First-principles data

[r2SCAN] W3TaB4 (Amm2, #38), +3% isotropic strain within the (100) plane: maximum distance from W to its first-shell neighbors = 2.616 angstrom, strain component in the direction normal to (100) = -2.091 %
[GLLB-SC] ZnSnSSe (P6_3mc, #186), +1% isotropic strain within the (0001) plane (remark: doubtful): conduction-band effective mass = 0.46 m₀
[GFN1-xTB (tight binding)] Ag7Ge (Fm-3m, #225) (remark: without LO-TO splitting): top zone-centre optical mode = 169 cm^-1
[HSE06@PBE] ordered Hf0.75Zr0.25O2 (P-4m2, #115), -2% isotropic strain within the (110) plane: calculated direct gap E_g,dir = 6.302 eV
[PBEsol] VW3O8 (Immm, #71): mean atomic volume = 11 A^3/atom
[r2SCAN] PdAu2 (Fmmm, #69): electronic DOS in a window of about ±0.4 eV centered on the Fermi energy = 0.410 states/eV per atom
[PBEsol] Ti8Ge (I4/mmm, #139), under uniaxial strain of -1% in the [110] direction: calculated energy band gap = 0.0 eV
[r2SCAN] MgZrZn (P4/nmm), +1.5% shear strain between [100] and [001]: ⟨d_NN⟩ = 2.844 angstrom, smallest first-neighbour distance of magnesium = 2.797 angstrom, maximum distance from Mg to its first-shell neighbors = 3.195 angstrom
[HSE06] PbSnCdSe3 (I4mm, #107), constrained to the PbSnZnSe3 lattice: calculated energy band gap = 0.0 eV
[HSE06] Rb3SbF6 (R3, #146), -2% isotropic strain within the (0001) plane: strain component in the direction normal to (0001) = 2.419 %
[PBEsol] RuAuP (F-43m, #216): elastic tensor component C44 = 33.35 GPa, ν_VRH = 0.407, polycrystalline longitudinal elastic wave velocity v_l = 4.654 km s⁻¹, isotropic aggregate V_S = 1.841 km s⁻¹, elastic Debye temperature θ_D = 250.1 K
[SevenNet-l3i5 (machine-learned potential)] Cu5PtNi2 (I4/mmm, #139): elastic tensor component C44 = 84.27 GPa, ν_VRH = 0.354, polycrystalline longitudinal elastic wave velocity v_l = 4.730 km s⁻¹, isotropic aggregate V_S = 2.250 km s⁻¹, elastic Debye temperature θ_D = 328.8 K
[SevenNet-l3i5 (machine-learned potential)] ScNi4Li (F-43m, #216): polycrystalline shear modulus in the Voigt-Reuss-Hill approximation = 58.43 GPa, Hill-averaged Young's modulus = 154.0 GPa, elastic tensor component C11 = 202.1 GPa, elastic tensor component C12 = 110.0 GPa, elastic tensor component C44 = 68.53 GPa, ν_VRH = 0.318
[PBEsol] Rb4Mg2SnSi (Amm2, #38), constrained to the Cs4Mg2SnSi lattice: polycrystalline shear modulus in the Voigt-Reuss-Hill approximation = 5.00 GPa, Hill-averaged Young's modulus = 12.62 GPa, ν_VRH = 0.263, polycrystalline longitudinal elastic wave velocity v_l = 2.445 km s⁻¹, isotropic aggregate V_S = 1.386 km s⁻¹, elastic Debye temperature θ_D = 131.1 K
[r2SCAN] Au2Ag6Bi (Immm): compression modulus = 96 GPa
[SCAN] Ir7Zn (Fm-3m, #225) (remark: doubtful): electronic DOS in a window of about ±0.2 eV centered on the Fermi energy = 0.734 states/eV per atom
[HSE06+D3(BJ)] C2H6N4Se2 (P2_1/c, #14), +1% isotropic strain within the (001) plane: mean atomic volume = 11 A^3/atom
[PBEsol+U] Sr2NiTeO6 (Immm, #71), parallel (FM) spin order: net magnetization = 0.2 Bohr magnetons per atom
[PBEsol+DMFT] Fe4IrCd5 (P4/mmm): calculated energy band gap = 0.0 eV
[PBEsol] NaIn4I5 (R-3m, #166): formation energy per atom = -0.7 eV per atom
[r2SCAN] HfZrTi2Nb4Ge4 (Amm2), at 4 GPa: maximum distance from Zr to its first-shell neighbors = 2.736 angstrom, volume change = -2.452 %
[PBEsol] Sr3Cu2O5 (Immm, #71): mean atomic volume = 14 A^3/atom
[v2-sregTM] RuCuAl3 (I4mm, #107): calculated energy band gap = 0.0 eV
[TASK] Pb3HfMn2O9 (P-3m1, #164): net magnetization = 0.0 Bohr magnetons per atom